- diamond (C), H_{C}, charge +1, H relaxed off the site, no free-carrier scattering, 1e20 defects/cm³: PBEsol (partly with r²SCAN force constants) + T-matrix and Boltzmann transport (remark: the same calculation in r2SCAN missed its lab check on dopants that give free carriers; from a small supercell, whose images affect the defect strongly) κ_lat at 300 K with the defects modeled as pure mass disorder 1650 W/m·K, phonon thermal conductivity at 300 K with defect-induced force-constant changes but no mass difference 621 W/m·K
- bare cobalt(0001), MoO2Cl2 adsorbed on a full inhibitor layer of (dimethylamino)trimethylsilane (bound by SiMe3(NMe2) → SiC5H14N* + ½ H2; 2.0 per nm²), less one molecule per cell,, 1.47 nm² cell: transition-state theory on optB88-vdW//r²SCAN+rVV10 (remark: not checked against measurements; with estimated vibrations) activation energy for molecular desorption from the Arrhenius equation at 400 °C 2.45 eV, log10 k_des (k_des in s⁻¹) for desorption of the intact molecule at 250 °C -6.4, log10 k_des (k_des in s⁻¹) for desorption of the intact molecule at 400 °C -1.1, log10 k_des (k_des in s⁻¹) for desorption of the intact molecule at 550 °C 2.2
- a-Al₂O₃ (7.2 OH/nm²), reaction W(CO)6 → W(CO)5* + CO, 1.11 nm² cell, gas at 10 Pa: transition-state theory on optB88-vdW//r²SCAN+rVV10 (remark: r2SCAN+rVV10 missed its lab check on sticking probabilities; one patch of a glass that a learned potential made; other bonds change too; the slab has a lower form) log10 of the reverse rate constant in s⁻¹ at 250 °C 6.6, log10 of the reactive sticking coefficient at 250 °C -9.1
- gaseous TaF3, name: tantalum trifluoride: ωB97X-D3(BJ) harmonic wave number ν̃ of vibration 1 of 6 in order of increasing energy 146 cm^-1, harmonic wave number ν̃ of vibration 2 of 6 in order of increasing energy 160 cm^-1, harmonic wave number ν̃ of vibration 3 of 6 in order of increasing energy 163 cm^-1, harmonic wave number ν̃ of vibration 4 of 6 in order of increasing energy 712 cm^-1, harmonic wave number ν̃ of vibration 5 of 6 in order of increasing energy 712 cm^-1, harmonic wave number ν̃ of vibration 6 of 6 in order of increasing energy 713 cm^-1
- the gas-phase reaction GeCl3(O2CH) → GeCl3 + O2CH: a collision-limit estimate on ωB97M-V//PBE0-D3(BJ) (remark: not checked against measurements) maximum possible log10 k∞ at 200 °C, k∞ in s⁻¹ -21.6, maximum possible log10 k∞ at 300 °C, k∞ in s⁻¹ -14.5, maximum possible log10 k∞ at 400 °C, k∞ in s⁻¹ -9.5
- β-Si3N4(0001) with 6.0 NH2 and 6.0 NH per nm², reaction N-Si(SiCl3)Cl2* + H → N-Si(SiCl3)Cl* + HCl (ligand's removal by a hydrogen atom; following N-H* + Si2Cl6 → N-Si(SiCl3)Cl2* + HCl; the grafted Si is bonded to one NH of the surface; SiCl3 = trichlorosilyl), 1.50 nm² cell: ωB97M-V//r²SCAN+rVV10 (remark: not checked against measurements) reactant adsorption energy (negative if bound) 0.04 eV, E(separated products) − E(separated reactants) 0.22 eV, product-complex energy relative to the separated reactants (products adsorbed, not yet desorbed) 0.07 eV, desorption energy of the gas-phase product 0.15 eV
- B1 MgO with 4 substitutional Sr on the Mg sublattice per 16-formula-unit supercell, one quasi-random cell, stress-free, space group P1: HSE06 on r²SCAN+rVV10 geometries (remark: not checked against measurements) calculated band-gap energy 4.89 eV
- a-InGaZnO (In:Ga:Zn = 2:1:1), O atom (bonded to 3 Ga; 2.00 Å from the defect) at interstitial H (charge +1; as a hydroxyl; nearest metals In at 2.6 Å, Ga at 2.6 Å, In at 2.7 Å, Ga at 2.8 Å and In at 2.8 Å): r2SCAN (remark: not checked against measurements; a learned potential made the glass; without the cell's charged background, about 0.2 eV higher per unit of positive charge; with the core hole its sign may differ) O 1s XPS binding energy shift (initial-state approximation) referenced to the mean of all O sites in the defect-free film 0.35 eV, defect-induced initial-state shift in the O 1s binding energy of the same atom 0.23 eV
- amorphous oxide of Ga and Zn in the atomic ratio 1:1, Zn atom (bonded to 4 O; to 5 O without the defect; 2.17 Å from the defect) at an O vacancy (charge +2; the missing O was bonded to 2 Ga and 1 Zn; nearest metals Ga at 1.9 Å, Ga at 2.0 Å, Zn at 2.2 Å, Zn at 3.1 Å and Ga at 3.2 Å): LAK on r²SCAN geometries (remark: such values missed their lab check; a learned potential made the glass) C_Q(⁶⁷Zn) 24.8 MHz
- solid CH3NOSi (SMILES O=C=N[SiH3]), molecular crystal, space group Pnma, 4 formula units per primitive cell: r²SCAN-D4//rev-vdW-DF2 (remark: the same calculation in rev-vdW-DF2 missed its lab check on differences between like compounds; melting and decomposition are ignored; a very soft mode may overstate the entropy and pressure) log10 of the vapor pressure in Pa at -150 °C -3.3, log10 of the vapor pressure in Pa at -100 °C 1.9, log10 of the vapor pressure in Pa at -50 °C 4.8, log10 of the vapor pressure in Pa at 25 °C 7.2, sublimation point at 1 Torr 176 K
- elementary step SiClF₃* → SiF₃* + Cl* at the Co/Si-terminated (100) surface of CoSi: r²SCAN+rVV10//rev-vdW-DF2 (remark: the same calculation in rev-vdW-DF2 missed its lab check; DFT didn't follow the whole path; the slab's lower magnetic state isn't used) activation barrier relative to the adsorbed reactant 0.45 eV, transition-state energy referenced to the vapour-phase reactant -0.09 eV
- amorphous In-Ga-Zn oxide (In:Ga:Zn = 5:1:6), Ga atom (with a share of the trapped electrons; neighbours O at 1.96, 1.97 and 1.99 Å; nearest metal Zn at 2.54 Å; 1.52 Å from the defect) at an O vacancy (charge 0; the missing O was bonded to 1 In, 1 Ga and 1 Zn; nearest metals Ga at 1.5 Å, Zn at 1.7 Å, In at 2.4 Å, Zn at 3.2 Å and In at 3.7 Å): HSE06 ΔSCF on r²SCAN geometries (remark: not checked against measurements; a learned potential made the glass) ΔE_B(Ga 2p) with respect to the pristine-film Ga average -0.36 eV